r2SCAN run on ScIn(AsO4)2 (space group I-4m2) finished: formation energy relative to the convex hull = 15 meV atom⁻¹, cohesive energy per atom = 4.93 eV/atom, ρ_calc = 5.13 g cm⁻³
r2SCAN+rVV10 run on K₂BaHgBi₂ (space group Pmc2₁, no. 26) finished: number of 6s electrons per bismuth atom in filled states = 1.8, Bi 6s-band center vs. EF (occupied states) = -10.21 eV, number of 6p electrons per bismuth atom in filled states = 4.6, Bi 6p-band center vs. EF (occupied states) = -1.29 eV
r2SCAN run on Ba₄Ta₂O₉ (space group P6₃/m, no. 176) finished: electron DOS effective mass = 2.4 m0, effective density of states at the conduction band edge at 300 K = 9e+19 per cm³, energy offset of the second conduction band from the first = 0.08 eV, mh* = 6.5 m0, mh* (DOS) = 13 m0, 300 K effective density of valence-band states NV = 1.2e+21 per cm³
r2SCAN run on ScNiZn4 (space group Pmma) finished: unscreened Drude plasma energy = 4.34 eV, lowest principal unscreened plasma frequency = 3.21 eV, energy of the lowest plasmon mode = 13.33 eV, −Re(ε)/Im(ε) at a wavelength of 633 nm = 0.27, fraction of incident sunlight absorbed by an opaque specimen = 36 %, fraction of daylight transmitted by a 10-nm-thick film = 25 %